crystal, space group, system, theory, remark, result
Cu, "Fm-3m, cubic", "Al_Cu–S_Cu defect pair, cell with 108 lattice sites, actual separation 4.42 Å, nominal site separation 4.37 Å, 2 mutual host neighbours", RPBE on rescaled r2SCAN geometries, the same calculation in r2SCAN missed its lab check on indium's pairs in Cu and Ag, binding energy (positive if they attract) 0.010 eV
Al, "Fm-3m, cubic", "Mo_Al + O_i defect complex, 108-site supercell, pair distance 2.19 Å, no shared host neighbors, O coordinated to 3 Al", PBEsol on rescaled r2SCAN geometries, "not checked against measurements; takes r2SCAN's k-mesh correction, which is too large for this functional", binding energy (positive if they attract) -0.633 eV
one Sn atom on free-standing monolayer 1H-MoSe2 with a vacancy of one Mo and three of its Se neighbours (cut from the upper face), -, -, rev-vdW-DF2 on r2SCAN+rVV10 geometries, the same calculation in r2SCAN+rVV10 missed its lab check, "binding energy (at its deepest site, against the free atom, positive if bound) 3.27 eV; energy relative to an adatom on the pristine sheet (at its deepest site) -2.16 eV"
one Co atom on free-standing monolayer 1H-WS2 with one W vacancy, -, -, rev-vdW-DF2 on r2SCAN+rVV10 geometries, the same calculation in r2SCAN+rVV10 missed its lab check, "binding energy (at its deepest site, against the free atom, positive if bound) 7.79 eV; energy relative to an adatom on the pristine sheet (at its deepest site) -5.28 eV"
one V atom on free-standing graphene with a divacancy rebuilt as three pentagons and three heptagons, -, -, rev-vdW-DF2 on r2SCAN+rVV10 geometries, the same calculation in r2SCAN+rVV10 missed its lab check, "binding energy (at its deepest site, against the free atom, positive if bound) 2.92 eV; energy relative to the free atom (at the transition state for passing through) -0.27 eV; energy relative to an adatom on the pristine sheet (at its deepest site) -1.65 eV; energy relative to an adatom on the pristine sheet (at the transition state for passing through) 1.00 eV"
one Sc atom adsorbed on free-standing monolayer graphene with a pentagon-heptagon grain boundary of tilt angle 21.8°, -, -, r2SCAN+rVV10, this method missed its lab check, "binding energy (at its deepest site, against the free atom, positive if bound) 2.65 eV; energy relative to the free atom (at the transition state for passing through) 3.32 eV; energy relative to bulk Sc (at its deepest site) 1.55 eV; energy relative to bulk Sc (at the transition state for passing through) 7.52 eV; energy relative to an adatom on the pristine sheet (at its deepest site) -1.09 eV; energy relative to an adatom on the pristine sheet (at the transition state for passing through) 4.88 eV"
Ru single atom + 21.8° 5/7 tilt GB (N-N bonds) in free-standing h-BN monolayer, -, -, HSE06+rVV10 on r2SCAN+rVV10 geometries, the same calculation in r2SCAN+rVV10 missed its lab check, "binding energy (at its deepest site, against the free atom, positive if bound) 1.45 eV; energy relative to an adatom on the pristine sheet (at its deepest site) -0.65 eV"
"one Ag atom on a defect-free, freestanding hexagonal SiO2 bilayer", -, -, RPBE on r2SCAN+rVV10 geometries, the same calculation in r2SCAN+rVV10 missed its lab check, "binding energy (at its deepest site, against the free atom, positive if bound) -0.93 eV; energy relative to the free atom (at the transition state for passing through) 1.45 eV"
Al2Cu, "I4/mcm, tetragonal", "pair of Ti atoms, each substituting for Al,, theta phase, supercell of 96 atoms when defect-free", RPBE on rescaled r2SCAN geometries, not checked against measurements, "binding energy (of the most stable configuration found, positive if they attract) 0.123 eV"
"Zn adatom on porous free-standing graphene lacking one six-atom ring, the 6 dangling-bond edge atoms each capped by one F", -, -, RPBE on r2SCAN+rVV10 geometries, the same calculation in r2SCAN+rVV10 missed its lab check; a lower state that displaces an atom of the sheet isn't counted; a site away from the opening is lower, "binding energy (at its deepest site, against the free atom, positive if bound) -0.04 eV; energy relative to an adatom on the pristine sheet (at its deepest site) -0.05 eV"
isolated Pb atom on suspended pristine graphene, -, -, r2SCAN+rVV10, this method missed its lab check, "binding energy (at its deepest site, against the free atom, positive if bound) 0.47 eV; energy relative to the free atom (at the transition state for passing through) 12.58 eV; energy relative to bulk Pb (at its deepest site) 2.63 eV; energy relative to bulk Pb (at the transition state for passing through) 15.68 eV"
one Na atom on a free-standing 1H-TaS2 sheet with an O impurity on one S site of the upper surface, -, -, r2SCAN+rVV10 on rev-vdW-DF2 geometries, "this method missed its lab check; noisy, as this method makes the sheet falsely magnetic", "binding energy (at its deepest site, against the free atom, positive if bound) 3.36 eV; energy relative to the free atom (at the transition state for passing through) 1.93 eV; energy relative to an adatom on the pristine sheet (at its deepest site) -0.27 eV; energy relative to an adatom on the pristine sheet (at the transition state for passing through) 5.02 eV"
"one Cu atom on free-standing pristine graphene, at 2% biaxial tension", -, -, HSE06+rVV10 on r2SCAN+rVV10 geometries, the same calculation in r2SCAN+rVV10 missed its lab check, "binding energy (at its deepest site, against the free atom, positive if bound) 0.31 eV; energy relative to the free atom (at the transition state for passing through) 8.65 eV"
one K atom on free-standing monolayer 1H-MoS2 with one Mo vacancy, -, -, HSE06+rVV10 on r2SCAN+rVV10 geometries, the same calculation in r2SCAN+rVV10 missed its lab check, "binding energy (at its deepest site, against the free atom, positive if bound) 3.69 eV; energy relative to the free atom (at the transition state for passing through) -1.28 eV; energy relative to an adatom on the pristine sheet (at its deepest site) -1.78 eV; energy relative to an adatom on the pristine sheet (at the transition state for passing through) 0.63 eV"
single Fe atom on freestanding 1T-SnS2 monolayer with one S vacancy in the top S layer, -, -, rev-vdW-DF2 on r2SCAN+rVV10 geometries, the same calculation in r2SCAN+rVV10 missed its lab check, "binding energy (at its deepest site, against the free atom, positive if bound) 5.13 eV; energy relative to the free atom (at the transition state for passing through) -3.38 eV; energy relative to an adatom on the pristine sheet (at its deepest site) -1.25 eV; energy relative to an adatom on the pristine sheet (at the transition state for passing through) 0.50 eV"
"one In atom on a suspended 1H-MoS2 monolayer having a single upper-face S vacancy, with 4% biaxial tensile strain", -, -, HSE06+rVV10 on r2SCAN+rVV10 geometries, the same calculation in r2SCAN+rVV10 missed its lab check, "binding energy (at its deepest site, against the free atom, positive if bound) 3.36 eV; energy relative to the free atom (at the transition state for passing through) 0.77 eV"
one Rh atom on free-standing monolayer h-BN with a six-atom hole (one ring) whose 6 rim atoms each carry one H, -, -, rev-vdW-DF2 on r2SCAN+rVV10 geometries, the same calculation in r2SCAN+rVV10 missed its lab check, "binding energy (at its deepest site, against the free atom, positive if bound) 2.29 eV; energy relative to the free atom (at the transition state for passing through) -1.47 eV; energy relative to an adatom on the pristine sheet (at its deepest site) -0.96 eV; energy relative to an adatom on the pristine sheet (at the transition state for passing through) -0.14 eV"
Zn single atom + V_S(top) in free-standing 1H-TaS2 monolayer, -, -, r2SCAN+rVV10 on rev-vdW-DF2 geometries, "this method missed its lab check; noisy, as this method makes the sheet falsely magnetic", "binding energy (at its deepest site, against the free atom, positive if bound) 1.27 eV; energy relative to the free atom (at the transition state for passing through) 2.29 eV; energy relative to an adatom on the pristine sheet (at its deepest site) -0.35 eV; energy relative to an adatom on the pristine sheet (at the transition state for passing through) 3.21 eV"
single Br atom on freestanding 1L h-BN with one V_B defect, -, -, r2SCAN+rVV10, barely checked against measurements, "binding energy (at its deepest site, against the free atom, positive if bound) 2.08 eV; energy relative to ½ Br2 (at its deepest site) -0.93 eV; energy relative to an adatom on the pristine sheet (at its deepest site) -1.56 eV"
Sc single atom + V_S(top) in free-standing 1H-WS2 monolayer, -, -, HSE06+rVV10 on r2SCAN+rVV10 geometries, the same calculation in r2SCAN+rVV10 missed its lab check, "binding energy (at its deepest site, against the free atom, positive if bound) 4.80 eV; energy relative to the free atom (at the transition state for passing through) 1.43 eV; energy relative to an adatom on the pristine sheet (at its deepest site) -3.37 eV; energy relative to an adatom on the pristine sheet (at the transition state for passing through) 2.86 eV"
"single In atom on free-standing monolayer 1H-WSe2 with a V_WSe3 vacancy complex (one W and three neighbouring Se, cut from the upper face)", -, -, r2SCAN+rVV10, this method missed its lab check, "binding energy (at its deepest site, against the free atom, positive if bound) 2.64 eV; energy relative to the free atom (at the transition state for passing through) -2.07 eV; energy relative to bulk In (at its deepest site) 0.01 eV; energy relative to bulk In (at the transition state for passing through) 0.57 eV; energy relative to an adatom on the pristine sheet (at its deepest site) -1.81 eV; energy relative to an adatom on the pristine sheet (at the transition state for passing through) -1.25 eV"
single Rh atom on freestanding graphene with an alternating N/O-substituted divacancy of 4 rim atoms, -, -, RPBE on r2SCAN+rVV10 geometries, the same calculation in r2SCAN+rVV10 missed its lab check, "binding energy (at its deepest site, against the free atom, positive if bound) 2.68 eV; energy relative to the free atom (at the transition state for passing through) -1.36 eV; energy relative to an adatom on the pristine sheet (at its deepest site) -1.78 eV; energy relative to an adatom on the pristine sheet (at the transition state for passing through) -0.46 eV"
"one Ni adatom on free-standing monolayer 1H-MoS2 with two S vacancies, one per face at the closest possible separation, under 2% biaxial tensile strain", -, -, rev-vdW-DF2 on r2SCAN+rVV10 geometries, the same calculation in r2SCAN+rVV10 missed its lab check, "binding energy (at its deepest site, against the free atom, positive if bound) 4.32 eV; energy relative to an adatom on the pristine sheet (at its deepest site) -0.82 eV"
atomic Br (one atom) on free-standing graphene with a single-ring hexavacancy lined by 6 O atoms in place of its rim carbons, -, -, r2SCAN+rVV10, barely checked against measurements, "binding energy (at its deepest site, against the free atom, positive if bound) 0.92 eV; energy relative to ½ Br2 (at its deepest site) 0.24 eV"
one Cd atom on free-standing graphene with a divacancy whose 4 rim atoms are replaced by O, -, -, HSE06+rVV10 on r2SCAN+rVV10 geometries, the same calculation in r2SCAN+rVV10 missed its lab check, "binding energy (at its deepest site, against the free atom, positive if bound) 0.17 eV; energy relative to the free atom (at the transition state for passing through) 2.92 eV; energy relative to an adatom on the pristine sheet (at its deepest site) 0.00 eV; energy relative to an adatom on the pristine sheet (at the transition state for passing through) 3.10 eV"